Simulation summary

compound  theory  remark  reaction energy at infinite separation of the adsorbed species [eV]
loss of one F atom from adsorbed SiHF to the Pt(111) surface, leaving SiH* and F*  RPBE//rev-vdW-DF2  not checked against measurements  1.69